First-principles data

the indium aluminum carbide InAl2C (P63/mmc, hexagonal) was studied in PBEsol, where its ΔH_f equals 0.0 eV/atom.
Within r2SCAN, the cesium indium selenide CsInSe2 (C2/c, monoclinic) is found to have a ΔH_f of -1.1 eV/atom.
ScSbS2 (C2/c, monoclinic) was studied in LDA (remark: doubtful: it includes the strain energy of another functional's geometry), where its ΔH_f equals -1.3 eV/atom.
the silver germanide Ag3Ge (P63/mmc, hexagonal) was studied in LDA (remark: doubtful: it includes the strain energy of another functional's geometry), where its ΔH_f equals 0.1 eV/atom.
Within HSE06, the lithium aluminum hydride Li2AlH5 (P4/mmm, tetragonal) (remark: doubtful: it includes the strain energy of another functional's geometry) is found to have a ΔH_f of -0.1 eV/atom.
Within PET-OMAD-S+D3(BJ) (machine-learned potential), BeCd2Te3 (Cmc21) is found to have a ΔH_f of -0.3 eV/atom.
Ga4Al3NAs6 (R3m) was studied in r2SCAN, where its ΔH_f equals -0.4 eV/atom.
ordered Cd0.75Zn0.25S0.75Te0.25 (Amm2, orthorhombic) was studied in r2SCAN, where its ΔH_f equals -0.6 eV/atom.
Ba2Pt2Au2BiAsSb2 (Pm, monoclinic) was studied in PBEsol, where its ΔH_f equals -0.7 eV/atom.
Within r2SCAN, the ruthenium germanide Ru2Ge3 (C2/c, monoclinic) is found to have a ΔH_f of -0.2 eV/atom.
Within LDA, Rb3VSeTe3 (R3m) is found to have a ΔH_f of -0.8 eV/atom.
intermetallic Co6PdPt3Ni4 (P1, triclinic) was studied in r2SCAN, where its ΔH_f equals -0.1 eV/atom.
Within PBEsol, the strontium copper antimonide SrCuSb2 (P4/nmm, tetragonal) is found to have a ΔH_f of -0.5 eV/atom.
Hf3SnS7Se (P3m1, trigonal) was studied in HSE06+D3(BJ), where its ΔH_f equals -1.5 eV/atom.
Fe2TeS6 (P42/mnm, tetragonal) was studied in r2SCAN, where its ΔH_f equals -0.1 eV/atom.
Within optPBE-vdW, MnAu2Ag6 (P-1) (remark: doubtful: it includes the strain energy of another functional's geometry) is found to have a ΔH_f of 0.0 eV/atom.